Simulation summary

According to PBEsol (partly with r2SCAN force constants) + T-matrix and Boltzmann transport, Pb on Si's site in 3C-SiC [F-43m] (neutral, 1e20 defects/cm³, 300 K, relaxation-time approximation) (remark: the same calculation in r2SCAN missed its lab check; from a small supercell, whose images affect the defect strongly) has a phonon frequency (below which 50% of the heat is carried) of 7.0 THz and a phonon mean free path (below which 50% of the heat is carried) of 73 nm.